First-principles data

| formula | symmetry | system | theory | mean outward relaxation of the nearest neighbours around the defect [Å] | largest host-atom relaxation distance [Å] |
|---|---|---|---|---|---|
| Pb2SeTe | R-3m | neutral Te-on-Se antisite, 28-atom cell | PBEsol | 0.105 | 0.112 |
| Cd4SSeTe2 | R3m, rhombohedral | neutral S antisite on the Se site, 32 atoms/cell | PBE | -0.080 | 0.109 |
| InGaAlAs3 | P3m1, trigonal | neutral As antisite on the In site, 24 atoms/cell | r2SCAN | 0.021 | 0.145 |
| MnCoNi6 | P4/mmm, tetragonal | neutral vacancy on the Ni sublattice (next to 4 Mn and 8 Ni), 32 atoms/cell | PBEsol | -0.025 | 0.105 |
| InGaN2 | P3m1, trigonal | neutral vacancy on the Ga sublattice (site 1 of 3), 36 atoms/cell | LDA | 0.324 | 0.411 |
| G-phase Ti6Ni16Ge7 | - | neutral vacancy on the Ge sublattice (site 2 of 2), 29 atoms/cell | PBEsol | -0.117 | 0.117 |
| Si3C5 | P-43m, cubic | neutral vacancy on the C sublattice (next to 4 C), 32 atoms/cell | PBEsol | 0.444 | 0.444 |
| Pt2SSe2Te | Pm, monoclinic | neutral vacancy on the Se sublattice (site 1 of 2), 24 atoms/cell | PBE+D3(BJ) | -0.034 | 0.150 |
| willemite-II Si3N4 | I-43d, cubic | neutral Si antisite on the N site, 28 atoms/cell | PBE | 0.327 | 0.327 |
| Si5Ge3 | P-43m, cubic | neutral vacancy on the Si sublattice (next to 3 Ge and 1 Si), 32 atoms/cell | PBEsol | -0.174 | 0.227 |
| NbMoB4 | Pmmm, orthorhombic | neutral vacancy on the Nb sublattice, 24 atoms/cell | PBEsol | -0.066 | 0.075 |
| TaRu3 | Pm-3m, cubic | neutral vacancy on the Ru sublattice, 32 atoms/cell | r2SCAN | -0.019 | 0.033 |